Computed values

| formula | method | remark | result |
|---|---|---|---|
| amorphous Ge5Se95 | r2SCAN with HSE06's shift | a learned potential made the glass; this method failed a lab check: Tauc gap, between like materials | theoretical Tauc gap 1.51 eV |
| amorphous Si0.55Y0.36Ca0.09OxNy (N/(N+O) = 0.53) | r2SCAN with HSE06's shift | a learned potential made the glass | theoretical Tauc gap 4.34 eV; RI at 633 nm 1.997 |
| amorphous Ge35Sb26Se39 | r2SCAN with HSE06's shift | a learned potential made the glass; this method failed a lab check: Tauc gap, between like materials | theoretical Tauc gap 0.533 eV |
| amorphous Ti21Ge6La5Te68 oxide | r2SCAN with HSE06's shift | a learned potential made the glass | theoretical Tauc gap 3.53 eV; RI at 633 nm 2.164 |
| amorphous As11Ge15S19Se55 | r2SCAN with HSE06's shift | a learned potential made the glass; this method failed a lab check: Tauc gap, between like materials | theoretical Tauc gap 1.90 eV |
| amorphous Ta0.52Ba0.19Ti0.17Ge0.12O2.07 | r2SCAN with HSE06's shift | a learned potential made the glass | theoretical Tauc gap 4.57 eV; RI at 633 nm 2.012 |
| amorphous Sn0.73In0.27O1.865 | r2SCAN with HSE06's shift | a learned potential made the glass | theoretical Tauc gap 2.06 eV; RI at 633 nm 2.123 |
| amorphous Sn0.72Si0.17W0.11O2.11 | r2SCAN with HSE06's shift | a learned potential made the glass | theoretical Tauc gap 3.17 eV; RI at 633 nm 1.964 |